Simulation summary

At the r2SCAN level, RhIr2Al8 (space group Immm) shows an unscreened plasma frequency of 3.62 eV, an rms Fermi velocity ⟨v_F²⟩^(1/2) of 5.90 ×10⁵ m/s, an interconnect figure of merit ρλ of 24.1 ×10⁻¹⁶ Ω m², a minimum unscreened plasma frequency of 2.99 eV, a maximum Drude plasma frequency of 4.50 eV and a figure of merit ρλ along the optimal transport axis of 17.2 ×10⁻¹⁶ Ω m².
At the r2SCAN level, hexagonal Sc3CoRu2Sn3 (space group P-62m) shows an unscreened plasma frequency of 3.34 eV, an rms Fermi velocity ⟨v_F²⟩^(1/2) of 3.66 ×10⁵ m/s, an interconnect figure of merit ρλ of 17.7 ×10⁻¹⁶ Ω m², a minimum unscreened plasma frequency of 2.64 eV, a maximum Drude plasma frequency of 4.41 eV and a figure of merit ρλ along the optimal transport axis of 11.1 ×10⁻¹⁶ Ω m².
At the r2SCAN level, La2Ir4GeAs3 (space group P-4m2) shows an unscreened plasma frequency of 3.52 eV, an rms Fermi velocity ⟨v_F²⟩^(1/2) of 4.01 ×10⁵ m/s, an interconnect figure of merit ρλ of 17.6 ×10⁻¹⁶ Ω m², a minimum unscreened plasma frequency of 2.59 eV, a maximum Drude plasma frequency of 3.90 eV and a figure of merit ρλ along the optimal transport axis of 14.8 ×10⁻¹⁶ Ω m².
At the r2SCAN level, Nb3Zn3C (space group Fd-3m) shows an unscreened plasma frequency of 1.62 eV, an rms Fermi velocity ⟨v_F²⟩^(1/2) of 2.19 ×10⁵ m/s and an interconnect figure of merit ρλ of 44.4 ×10⁻¹⁶ Ω m².
According to r2SCAN, rhombohedral Sr2Ca2Ag15 (space group R-3m) has an unscreened plasma frequency of 4.79 eV, an rms Fermi velocity ⟨v_F²⟩^(1/2) of 7.03 ×10⁵ m/s, an interconnect figure of merit ρλ of 15.9 ×10⁻¹⁶ Ω m², a minimum unscreened plasma frequency of 4.69 eV, a maximum Drude plasma frequency of 4.84 eV and a figure of merit ρλ along the optimal transport axis of 15.4 ×10⁻¹⁶ Ω m².
At the r2SCAN level, monoclinic Sr3AuGa (space group C2/m) shows an unscreened plasma frequency of 2.27 eV, an rms Fermi velocity ⟨v_F²⟩^(1/2) of 3.17 ×10⁵ m/s, an interconnect figure of merit ρλ of 33.6 ×10⁻¹⁶ Ω m², a minimum unscreened plasma frequency of 2.19 eV, a maximum Drude plasma frequency of 2.36 eV and a figure of merit ρλ along the optimal transport axis of 30.6 ×10⁻¹⁶ Ω m².
According to r2SCAN, TiTaNi4 (space group P4/mmm) has an unscreened plasma frequency of 3.96 eV, an rms Fermi velocity ⟨v_F²⟩^(1/2) of 4.48 ×10⁵ m/s, an interconnect figure of merit ρλ of 14.9 ×10⁻¹⁶ Ω m², a minimum unscreened plasma frequency of 2.70 eV, a maximum Drude plasma frequency of 4.46 eV and a figure of merit ρλ along the optimal transport axis of 11.7 ×10⁻¹⁶ Ω m².
At the r2SCAN level, tetragonal Ca6AgIn2 (space group P42/mnm) shows an unscreened plasma frequency of 1.76 eV, an rms Fermi velocity ⟨v_F²⟩^(1/2) of 3.52 ×10⁵ m/s, an interconnect figure of merit ρλ of 58.7 ×10⁻¹⁶ Ω m², a minimum unscreened plasma frequency of 1.37 eV, a maximum Drude plasma frequency of 1.92 eV and a figure of merit ρλ along the optimal transport axis of 51.9 ×10⁻¹⁶ Ω m².
At the r2SCAN level, monoclinic Sr2ZnGa (space group P21/m) shows an unscreened plasma frequency of 2.92 eV, an rms Fermi velocity ⟨v_F²⟩^(1/2) of 4.24 ×10⁵ m/s, an interconnect figure of merit ρλ of 25.9 ×10⁻¹⁶ Ω m², a minimum unscreened plasma frequency of 2.15 eV, a maximum Drude plasma frequency of 3.46 eV and a figure of merit ρλ along the optimal transport axis of 18.1 ×10⁻¹⁶ Ω m².
At the r2SCAN level, monoclinic Y2GaSn (space group P21/m) shows an unscreened plasma frequency of 3.33 eV, an rms Fermi velocity ⟨v_F²⟩^(1/2) of 4.09 ×10⁵ m/s, an interconnect figure of merit ρλ of 19.2 ×10⁻¹⁶ Ω m², a minimum unscreened plasma frequency of 2.00 eV, a maximum Drude plasma frequency of 4.71 eV and a figure of merit ρλ along the optimal transport axis of 9.65 ×10⁻¹⁶ Ω m².
According to r2SCAN, monoclinic Sr4Au5Ge3 (space group Cm) has an unscreened plasma frequency of 2.17 eV, an rms Fermi velocity ⟨v_F²⟩^(1/2) of 4.08 ×10⁵ m/s, an interconnect figure of merit ρλ of 49.8 ×10⁻¹⁶ Ω m², a minimum unscreened plasma frequency of 1.15 eV, a maximum Drude plasma frequency of 3.02 eV and a figure of merit ρλ along the optimal transport axis of 28.9 ×10⁻¹⁶ Ω m².
At the r2SCAN level, orthorhombic Co2RhAl8 (space group Immm) shows an unscreened plasma frequency of 3.78 eV, an rms Fermi velocity ⟨v_F²⟩^(1/2) of 6.00 ×10⁵ m/s, an interconnect figure of merit ρλ of 22.0 ×10⁻¹⁶ Ω m², a minimum unscreened plasma frequency of 3.26 eV, a maximum Drude plasma frequency of 4.21 eV and a figure of merit ρλ along the optimal transport axis of 18.3 ×10⁻¹⁶ Ω m².